Calculated properties

According to DFT-HSE06, N on O's site in wurtzite ZnO (space group P63mc) (charge 0, spin 1/2, about Cs symmetry) (remark: its structure isn't quite that of the measured centre) has a sum of N atomic spin populations of 0.69 electrons, a sum of O atomic spin populations of 0.17 electrons and a sum of Zn atomic spin populations of 0.13 electrons.

At the PBEsol on HSE06 geometries level, a silicon vacancy in Si2N2O (disilicon dinitride oxide) (space group Cmc2_1) (defect charge -3, electron spin 1/2, point symmetry ~C1) shows a sum of N atomic spin populations of 0.93 electrons, a sum of O atomic spin populations of 0.02 electrons and a sum of Si atomic spin populations of 0.05 electrons.

According to DFT-HSE06, a native nitrogen interstitial in beta-silicon nitride (space group P6_3/m) (0 charge state, S = 1/2, symmetry close to Cs) has a sum of N atomic spin populations of 0.94 electrons and a sum of Si atomic spin populations of 0.06 electrons.

According to r2SCAN on HSE06 geometries, N on O's site in anatase TiO2 (space group I41/amd) (charge 0, spin 1/2, about C2v symmetry) (remark: this charge is never the stable one) has a sum of N atomic spin populations of 0.81 electrons, a sum of O atomic spin populations of 0.23 electrons and a sum of Ti atomic spin populations of -0.04 electrons.

At the DFT-HSE06 level, substitutional tin next to substitutional nitrogen in Si (silicon) (spin-1/2 defect with charge 0 in a roughly C_3v configuration) shows a sum of N atomic spin populations of 0.12 electrons, a sum of Si atomic spin populations of 0.52 electrons and a sum of Sn atomic spin populations of 0.36 electrons.

According to DD-PBE0 on HSE06 geometries, substitutional nitrogen on the oxygen site in C-type yttrium oxide (charge state +3, total spin 1, approximate point group C1) (remark: this charge is never the stable one) has a sum of N atomic spin populations of 1.31 electrons, a sum of O atomic spin populations of 0.63 electrons and a sum of Y atomic spin populations of 0.06 electrons.

According to PBEsol on HSE06 geometries, substitutional nitrogen on the oxygen site in rutile tin dioxide (defect charge +2, electron spin 1/2, point symmetry ~C1) (remark: this charge is never the stable one) has a sum of N atomic spin populations of 0.71 electrons, a sum of O atomic spin populations of 0.28 electrons and a sum of Sn atomic spin populations of 0.01 electrons.